Simulation summary

Task: estimate the HSE06 on r²SCAN+rVV10 geometries result for a vacuum-separated ZrO2 (101) slab containing 8 cation planes and constructed from the non-centrosymmetric orthorhombic structure (space group Pca2_1) (in-plane lattice biaxially strained by +3%, c is the polar axis, negative face decorated with H⁺ and positive face with OH⁻, each at 1 per 39 Å²) (remark: not checked against measurements; sensitive to the arrangement of H; the k-mesh can miss a band edge).
Answer: electron affinity (from the bulk band edge, polarization's positive face) 2.86 eV and electron affinity (from the bulk band edge, polarization's negative face) 1.08 eV

Q: What does one-shot HSE06 on r²SCAN+rVV10 orbitals and geometries give for a free-standing (100) film of 6 cation layers cut from polar orthorhombic (Pca21) Hf0.5Zr0.5O2 (polar axis c, Hf and Zr in alternate planes, with 2 NH3 taken up on each face per 26 Å² cell) (remark: not checked against measurements; sensitive to the arrangement of H; the k-mesh can miss a band edge)?
A: The electron affinity (from the bulk band edge, polarization's positive face) is -0.81 eV and the electron affinity (from the bulk band edge, polarization's negative face) is -0.09 eV.

Task: estimate the one-shot HSE06 on r²SCAN+rVV10 orbitals and geometries result for a self-supporting (101)-cut sheet of tetragonal anatase (I41/amd) TiO2 made up of 4 layers of cations (under -2% biaxial strain, clean surfaces) (remark: not checked against measurements; one-shot gaps come out too wide in this compound; the k-mesh can miss a band edge).
Answer: electron affinity (from the bulk band edge, mean of both faces) 4.29 eV

Q: What does one-shot HSE06 on r²SCAN+rVV10 orbitals and geometries give for a free-standing (11-20) film of 10 cation layers cut from wurtzite (P63mc) AlN (at +2% biaxial strain, bare) (remark: not checked against measurements; the k-mesh can miss a band edge)?
A: The electron affinity (from the bulk band edge, mean of both faces) is 1.52 eV.